Relaxed structures from a DFT study of C on As's site at the B core of the 90° Shockley partial in BAs (F-43m)

They can include metastable forms and reference structures, such as a clean host or a free molecule. Learned potentials proposed many of the starting structures, and made any amorphous part.

The defect in the dipole's cell (As287B288C, charge -1), relaxed in r2SCAN:
576
Lattice="16.5858 -16.6472 0.0114 18.557 16.6472 -0.0169 0 0 13.5337" pbc="T T T"
As 17.335 -14.203 0.022
B 19.249 -13.496 0.023
As 13.289 -11.438 0.015
As 19.16 -11.424 0.016
B 15.242 -10.734 0.017
B 21.077 -10.705 0.011
As 9.282 -8.674 0.015
As 15.205 -8.65 0.012
As 21.046 -8.652 0.008
B 17.165 -7.964 0.012
As 17.181 -5.887 0.01
As 22.99 -5.919 0.003
B 24.937 -5.264 0.02
B 7.258 -5.164 0.008
B 13.264 -5.159 0.005
B 19.146 -5.203 0.008
As 24.966 -3.213 0.03
As 7.195 -3.071 0.001
As 13.34 -3.066 0.002
As 19.224 -3.129 0.008
B 21.197 -2.451 0
B 3.215 -2.43 0.023
B 15.357 -2.407 0.006
As 15.567 -0.334 0.019
B 17.551 0.35 0.002
B 0.991 0.355 0.032
As 17.767 2.422 0.009
As 29.999 2.379 0.015
As 6.501 2.488 0.007
C 12.042 2.577 0.041
B 25.82 3.015 0.034
B 13.645 3.059 0.018
B 19.763 3.115 0.006
B 31.941 3.131 0.009
As 25.846 5.135 0.015
As 14.02 5.162 0.012
As 19.878 5.19 0.006
B 27.839 5.849 0.004
B 15.978 5.865 0.006
B 21.863 5.873 0.008
As 16.032 7.939 0.006
As 10.255 7.972 -0.006
As 21.901 7.96 0.006
B 12.192 8.637 0.015
B 17.978 8.646 0.003
B 23.871 8.656 0.009
As 12.184 10.674 0.031
As 17.97 10.722 0.001
As 23.859 10.753 0.002
B 14.104 11.373 -0.004
B 19.908 11.428 0
As 19.837 13.506 0
B 15.942 14.179 -0.007
B 26.908 -2.584 0.108
As 2.994 -0.338 0.064
B 6.766 0.396 0.081
B 11.658 0.924 0.282
As 27.212 -0.589 0.409
B 9.994 0.648 0.956
B 11.31 3.212 1.411
As 29.491 -0.555 1.545
As 9.374 2.575 1.488
B 10.283 -5.113 1.645
As 10.307 -2.991 1.581
B 7.371 5.965 1.641
As 14.413 -14.212 1.71
B 16.34 -13.498 1.713
As 16.242 -11.425 1.707
As 22.048 -11.399 1.693
B 12.258 -10.778 1.706
B 18.179 -10.73 1.706
As 12.238 -8.665 1.697
As 18.142 -8.659 1.702
As 23.937 -8.653 1.679
B 8.29 -7.958 1.707
B 14.213 -7.96 1.704
B 20.084 -7.964 1.7
B 25.881 -8.009 1.695
As 25.877 -5.981 1.707
As 14.229 -5.863 1.702
As 20.098 -5.899 1.7
As 8.293 -5.831 1.694
B 16.215 -5.189 1.703
B 22.048 -5.221 1.696
As 22.113 -3.154 1.697
As 4.245 -3.102 1.716
As 16.293 -3.109 1.705
B 29.703 -2.582 1.696
B 24.066 -2.495 1.714
B 6.201 -2.363 1.727
B 18.285 -2.426 1.699
B 12.377 -2.297 1.652
As 18.476 -0.353 1.689
As 24.236 -0.41 1.682
As 12.718 -0.203 1.717
B 20.478 0.34 1.667
B 33.234 0.349 1.684
B 14.693 0.369 1.726
As 14.815 2.436 1.667
As 20.73 2.409 1.688
As 3.649 2.455 1.708
B 28.873 2.985 1.703
B 16.804 3.121 1.68
B 22.77 3.074 1.691
B 5.526 3.193 1.687
As 28.828 5.123 1.694
As 16.944 5.188 1.693
As 22.852 5.166 1.696
As 11.231 5.251 1.653
B 24.855 5.835 1.716
B 13.139 5.938 1.691
B 18.911 5.885 1.695
As 13.158 7.967 1.704
As 18.956 7.961 1.695
As 24.876 7.957 1.701
B 15.085 8.653 1.697
B 20.917 8.66 1.694
As 15.073 10.707 1.696
As 20.907 10.744 1.694
B 16.992 11.417 1.692
B 22.862 11.457 1.694
As 16.92 13.485 1.686
B 18.83 14.2 1.69
As 18.62 16.292 1.697
B 27.806 -5.322 1.755
As 27.801 -3.295 1.798
B 3.972 0.376 1.767
As 26.736 2.314 1.775
As 6.043 -0.264 1.866
B 26.193 0.283 1.937
As 9.868 -0.207 3.005
B 8.388 3.279 3.228
B 9.414 -2.276 3.279
As 32.281 -0.383 3.343
B 23.301 0.302 3.345
B 30.238 0.311 3.316
As 12.024 2.488 3.304
As 8.343 5.295 3.309
As 17.339 -14.202 3.405
B 19.25 -13.491 3.407
As 13.284 -11.445 3.396
As 19.159 -11.425 3.398
B 15.24 -10.739 3.397
B 21.08 -10.723 3.391
As 9.28 -8.677 3.396
As 15.205 -8.656 3.393
As 21.044 -8.667 3.39
B 17.165 -7.967 3.393
B 22.975 -7.985 3.377
B 11.251 -7.945 3.384
As 17.182 -5.891 3.392
As 22.976 -5.946 3.387
As 11.258 -5.823 3.364
B 24.918 -5.321 3.392
B 19.145 -5.203 3.391
B 7.31 -5.104 3.395
B 13.25 -5.136 3.387
As 24.93 -3.303 3.398
As 30.642 -3.211 3.407
As 19.223 -3.131 3.388
As 7.303 -2.965 3.389
As 13.301 -3.028 3.387
B 3.199 -2.433 3.4
B 15.339 -2.399 3.399
B 21.187 -2.448 3.385
As 21.348 -0.372 3.37
As 2.977 -0.34 3.414
As 15.549 -0.33 3.434
B 0.999 0.357 3.391
B 11.81 0.413 3.432
B 17.557 0.351 3.406
As 17.762 2.423 3.378
As 23.708 2.363 3.413
As 29.968 2.386 3.376
As 6.498 2.558 3.382
B 13.969 3.132 3.389
B 19.766 3.113 3.378
B 31.93 3.12 3.377
As 25.84 5.129 3.433
As 14.057 5.201 3.382
As 19.882 5.192 3.383
B 27.838 5.842 3.394
B 10.272 5.929 3.351
B 16.003 5.886 3.387
B 21.87 5.876 3.385
As 10.264 7.965 3.375
As 16.043 7.95 3.386
As 21.909 7.97 3.384
B 12.197 8.633 3.399
B 17.984 8.652 3.386
B 23.887 8.674 3.388
As 12.189 10.664 3.421
As 17.971 10.724 3.384
As 23.887 10.787 3.382
B 14.102 11.38 3.395
B 19.906 11.426 3.383
As 19.83 13.502 3.38
B 15.939 14.18 3.376
B 26.827 -2.596 3.506
B 25.809 3.009 3.476
B 6.936 0.561 3.69
As 26.515 -0.593 3.809
B 8.583 0.56 4.393
As 24.224 -0.567 4.931
As 9.202 2.523 4.921
As 10.294 -2.992 5.032
B 33.224 0.347 5.047
B 11.138 3.173 5.03
B 7.383 5.95 5.029
As 14.399 -14.215 5.09
B 16.333 -13.505 5.095
As 16.237 -11.43 5.091
As 22.05 -11.392 5.089
B 12.282 -10.745 5.087
B 18.176 -10.736 5.09
As 18.137 -8.664 5.087
As 23.944 -8.659 5.064
As 12.253 -8.648 5.076
B 8.288 -7.963 5.089
B 14.221 -7.95 5.081
B 20.08 -7.974 5.083
B 25.884 -8.005 5.081
As 25.879 -5.97 5.093
As 14.236 -5.859 5.076
As 20.089 -5.913 5.083
As 8.291 -5.839 5.083
B 27.811 -5.31 5.123
B 16.22 -5.189 5.082
B 22.035 -5.245 5.078
B 10.275 -5.115 5.061
As 22.082 -3.195 5.078
As 4.226 -3.12 5.083
As 16.302 -3.114 5.081
B 24.024 -2.581 5.075
B 29.662 -2.507 5.087
B 6.161 -2.366 5.079
B 18.292 -2.424 5.08
B 12.34 -2.333 5.114
As 29.481 -0.412 5.055
As 18.49 -0.35 5.088
B 20.469 0.346 5.07
B 3.852 0.372 5.119
B 14.579 0.373 5.142
As 14.875 2.44 5.089
As 20.715 2.417 5.078
As 3.653 2.461 5.085
B 16.847 3.118 5.081
B 22.738 3.097 5.081
B 28.953 3.089 5.095
B 5.543 3.211 5.085
As 11.18 5.226 5.058
As 16.955 5.193 5.079
As 22.841 5.18 5.082
As 28.878 5.178 5.082
B 13.122 5.894 5.079
B 18.919 5.884 5.078
B 24.841 5.858 5.099
As 13.147 7.944 5.087
As 18.96 7.961 5.077
As 24.87 7.966 5.085
B 15.084 8.635 5.079
B 20.919 8.655 5.077
As 15.074 10.69 5.078
As 20.905 10.738 5.074
B 16.992 11.415 5.075
B 22.856 11.445 5.073
As 16.925 13.488 5.07
B 18.838 14.2 5.072
As 18.635 16.293 5.061
As 27.799 -3.278 5.159
As 5.807 -0.284 5.171
As 12.499 -0.247 5.232
As 26.984 2.348 5.164
B 27.529 0.306 5.324
As 8.686 -0.262 6.402
As 11.272 -5.847 6.747
B 9.139 -2.323 6.661
As 21.425 -0.379 6.728
As 32.358 -0.376 6.749
B 23.478 0.304 6.701
B 30.414 0.306 6.717
As 23.742 2.372 6.745
B 8.363 3.252 6.664
As 8.331 5.278 6.719
As 17.341 -14.203 6.79
B 19.257 -13.496 6.791
As 13.289 -11.437 6.782
As 19.163 -11.425 6.783
B 15.242 -10.732 6.783
B 21.082 -10.708 6.779
As 9.281 -8.674 6.782
As 21.049 -8.654 6.775
As 15.204 -8.648 6.778
B 11.256 -7.957 6.766
B 17.165 -7.964 6.778
B 22.987 -7.971 6.762
As 17.18 -5.887 6.777
As 22.992 -5.923 6.771
B 24.94 -5.273 6.787
B 7.257 -5.166 6.774
B 13.265 -5.166 6.771
B 19.145 -5.202 6.774
As 24.968 -3.218 6.797
As 30.643 -3.227 6.762
As 7.194 -3.074 6.767
As 13.342 -3.08 6.77
As 19.223 -3.128 6.774
B 3.217 -2.428 6.79
B 15.358 -2.412 6.773
B 21.196 -2.449 6.767
As 2.996 -0.337 6.832
As 15.574 -0.338 6.786
B 0.992 0.355 6.799
B 6.752 0.393 6.843
B 17.558 0.351 6.769
As 17.784 2.423 6.775
As 29.999 2.378 6.782
As 6.507 2.487 6.774
As 12.065 2.555 6.796
B 25.817 3.015 6.801
B 19.772 3.116 6.772
B 31.941 3.131 6.776
B 14 3.174 6.777
As 25.844 5.135 6.782
As 14.073 5.223 6.777
As 19.881 5.192 6.773
B 27.838 5.849 6.77
B 10.259 5.935 6.755
B 16.015 5.9 6.773
B 21.865 5.874 6.775
As 10.257 7.965 6.762
As 16.05 7.96 6.773
As 21.902 7.961 6.772
B 12.194 8.631 6.782
B 17.99 8.658 6.769
B 23.872 8.656 6.776
As 12.184 10.671 6.799
As 17.975 10.729 6.768
As 23.859 10.753 6.769
B 14.105 11.371 6.763
B 19.913 11.432 6.767
As 19.84 13.509 6.767
B 15.942 14.179 6.76
B 26.908 -2.585 6.875
B 11.611 0.573 7.057
As 27.211 -0.59 7.175
B 9.96 0.564 7.761
As 29.491 -0.556 8.312
As 9.341 2.537 8.303
As 23.941 -8.659 8.449
B 10.282 -5.117 8.413
As 10.308 -2.999 8.354
B 12.391 -2.343 8.444
As 24.236 -0.411 8.448
B 20.479 0.341 8.435
B 7.378 5.956 8.417
As 14.413 -14.212 8.476
B 16.341 -13.498 8.479
As 16.242 -11.425 8.473
As 22.054 -11.402 8.463
B 12.258 -10.778 8.472
B 18.18 -10.731 8.473
As 12.237 -8.664 8.464
As 18.142 -8.659 8.468
B 8.289 -7.96 8.475
B 14.213 -7.961 8.472
B 20.085 -7.964 8.467
B 25.886 -8.021 8.471
As 25.879 -5.989 8.476
As 14.229 -5.864 8.472
As 20.098 -5.9 8.466
As 8.292 -5.834 8.462
B 27.807 -5.325 8.522
B 16.215 -5.191 8.47
B 22.049 -5.221 8.462
As 22.113 -3.154 8.463
As 4.247 -3.102 8.483
As 16.293 -3.111 8.473
B 29.703 -2.583 8.463
B 24.066 -2.496 8.479
B 6.203 -2.363 8.495
B 18.284 -2.426 8.466
As 18.478 -0.352 8.458
As 12.733 -0.273 8.528
B 33.234 0.348 8.451
B 3.974 0.375 8.537
B 14.699 0.365 8.488
As 26.734 2.314 8.541
As 14.891 2.44 8.473
As 20.727 2.41 8.461
As 3.66 2.455 8.479
B 28.872 2.985 8.47
B 16.852 3.123 8.469
B 22.768 3.075 8.461
B 5.543 3.191 8.465
B 11.188 3.298 8.491
As 28.828 5.123 8.461
As 16.956 5.194 8.467
As 22.851 5.166 8.464
As 11.208 5.298 8.471
B 24.854 5.834 8.483
B 13.143 5.928 8.471
B 18.919 5.889 8.465
As 13.159 7.965 8.475
As 18.961 7.965 8.463
As 24.875 7.956 8.469
B 15.088 8.653 8.466
B 20.92 8.661 8.462
As 15.073 10.708 8.465
As 20.909 10.746 8.461
B 16.993 11.417 8.46
B 22.863 11.457 8.462
As 16.921 13.485 8.453
B 18.831 14.2 8.457
As 18.622 16.292 8.464
As 27.801 -3.297 8.565
As 6.044 -0.265 8.637
B 26.192 0.283 8.703
As 9.862 -0.233 9.799
B 8.401 3.262 10.049
B 22.975 -7.984 10.144
As 11.258 -5.825 10.134
B 9.412 -2.291 10.056
As 21.348 -0.371 10.138
As 32.281 -0.383 10.11
B 23.301 0.302 10.111
B 30.238 0.311 10.083
As 29.968 2.386 10.142
B 31.929 3.12 10.143
As 8.348 5.285 10.091
As 23.886 10.786 10.15
As 19.83 13.502 10.147
B 15.939 14.18 10.143
As 17.34 -14.202 10.17
B 19.251 -13.492 10.174
As 13.284 -11.445 10.162
As 19.159 -11.426 10.165
B 15.24 -10.739 10.163
B 21.08 -10.723 10.159
As 9.279 -8.678 10.164
As 15.205 -8.656 10.161
As 21.044 -8.667 10.156
B 17.165 -7.967 10.16
B 11.251 -7.946 10.152
As 17.182 -5.891 10.159
As 22.976 -5.945 10.152
B 24.918 -5.321 10.158
B 19.145 -5.203 10.157
B 7.309 -5.106 10.163
B 13.252 -5.143 10.165
As 24.93 -3.302 10.163
As 30.642 -3.211 10.175
As 19.223 -3.131 10.155
As 7.302 -2.969 10.158
As 13.305 -3.041 10.178
B 3.199 -2.433 10.167
B 15.341 -2.402 10.168
B 21.187 -2.447 10.152
As 2.979 -0.341 10.184
As 15.553 -0.331 10.206
B 1.001 0.357 10.158
B 11.811 0.4 10.205
B 17.558 0.351 10.175
As 17.76 2.423 10.175
As 23.707 2.362 10.181
As 12.027 2.48 10.222
As 6.505 2.555 10.177
B 25.809 3.009 10.243
B 13.971 3.129 10.162
B 19.765 3.113 10.16
As 25.84 5.129 10.2
As 14.055 5.198 10.165
As 19.881 5.191 10.156
B 27.838 5.841 10.161
B 10.271 5.931 10.173
B 16.002 5.885 10.159
B 21.87 5.876 10.155
As 16.042 7.949 10.156
As 10.262 7.966 10.169
As 21.909 7.969 10.153
B 12.197 8.632 10.172
B 17.984 8.651 10.155
B 23.886 8.673 10.156
As 12.189 10.664 10.189
As 17.971 10.724 10.151
B 14.102 11.38 10.163
B 19.906 11.426 10.151
B 26.827 -2.595 10.272
B 6.942 0.559 10.469
As 26.515 -0.593 10.575
B 8.584 0.555 11.181
As 24.224 -0.566 11.696
As 9.259 2.504 11.744
As 23.941 -8.655 11.832
As 12.253 -8.649 11.844
B 20.078 -7.973 11.849
As 14.237 -5.863 11.848
As 20.089 -5.913 11.849
B 16.221 -5.189 11.85
B 22.034 -5.244 11.843
B 10.277 -5.115 11.832
As 22.082 -3.195 11.844
As 10.297 -2.992 11.808
B 24.023 -2.58 11.84
B 6.161 -2.368 11.849
B 18.293 -2.425 11.848
As 29.481 -0.412 11.822
B 20.469 0.345 11.838
B 33.224 0.347 11.814
As 28.879 5.178 11.849
B 18.911 5.88 11.848
B 7.378 5.954 11.798
As 18.955 7.957 11.846
B 15.079 8.633 11.848
B 20.915 8.652 11.845
As 15.073 10.688 11.846
As 20.903 10.736 11.841
B 16.99 11.414 11.842
B 22.855 11.443 11.841
As 16.924 13.488 11.837
B 18.837 14.2 11.839
As 18.634 16.292 11.827
As 14.398 -14.215 11.855
B 16.332 -13.505 11.861
As 16.237 -11.43 11.857
As 22.047 -11.392 11.859
B 12.282 -10.745 11.854
B 18.175 -10.735 11.856
As 18.137 -8.664 11.853
B 8.288 -7.963 11.856
B 14.222 -7.952 11.851
B 25.879 -7.992 11.857
As 25.876 -5.962 11.863
As 8.292 -5.838 11.851
B 27.81 -5.307 11.89
As 27.799 -3.276 11.925
As 4.226 -3.121 11.851
As 16.304 -3.113 11.851
B 29.662 -2.506 11.854
B 12.336 -2.302 11.896
As 18.489 -0.351 11.857
As 5.814 -0.286 11.945
B 3.856 0.371 11.889
B 14.573 0.372 11.901
As 26.985 2.349 11.931
As 14.793 2.436 11.899
As 20.717 2.416 11.851
As 3.647 2.46 11.855
B 16.796 3.116 11.873
B 22.74 3.096 11.851
B 28.954 3.089 11.862
B 5.532 3.21 11.86
As 11.196 5.174 11.877
As 16.942 5.186 11.854
As 22.841 5.18 11.851
B 13.113 5.896 11.86
B 24.841 5.858 11.867
As 13.145 7.941 11.858
As 24.87 7.966 11.852
As 12.502 -0.192 12.023
B 27.529 0.307 12.091
B 11.275 3.066 12.12
As 8.713 -0.255 13.178
B 9.14 -2.319 13.433
B 8.345 3.261 13.424
B 11.257 -7.956 13.533
B 22.983 -7.967 13.527
As 11.273 -5.846 13.515
As 30.644 -3.226 13.529
As 21.425 -0.38 13.495
As 32.358 -0.375 13.515
B 23.479 0.304 13.467
B 30.415 0.307 13.483
As 23.746 2.372 13.512
As 8.331 5.285 13.482
B 10.26 5.949 13.521
